Computed values

moncheite (PtTe2), (0001) surface, slab: large / r²SCAN / r2SCAN Ead(CH3) 1.68 eV
orthorhombic Hf4NiAg2Te in Cmcm, (010) surface, slab: large / r²SCAN / r2SCAN Ead(CH3) 0.66 eV
1T-IrTe2, (0001) surface, slab: large / r²SCAN / r2SCAN Ead(CH3) 0.79 eV
cubic Sc4Ir7As6 in Im-3m, (111) surface / r²SCAN / r2SCAN Ead(CH3) 0.29 eV
monoclinic Th2Ir2Pt4Ga in C2/m, (001) surface / r²SCAN / r2SCAN Ead(CH3) 0.92 eV
Ni8Cu3ZnGa2Ge5 in P1 / r²SCAN (remark: +0.27 eV and +0.06 eV on other faces) / r2SCAN Ead(CH3) 0.02 eV
trigonal Zn23TiSe24 in P3m1, (11-20) surface / r²SCAN / r2SCAN Ead(CH3) -0.06 eV
monoclinic Ni3GaB2 in C2/m, (11-3) surface, slab: large / r²SCAN / r2SCAN Ead(CH3) 0.11 eV